First-principles data

## bare Ru(0001), reaction NiCp2 → C10H9Ni* + H* (by C-H scission; NiCp2 = bis(cyclopentadienyl)nickel) at a full inhibitor layer of aniline (bound by aniline → C6H6N* + ½ H2; 1.9 per nm²), 1.57 nm² cell
r2SCAN+rVV10 results
reacting C-H distance at the transition state: 1.45 Å
reacting H-Ru distance at the transition state: 1.66 Å
reacting C-Ru distance at the transition state: 2.08 Å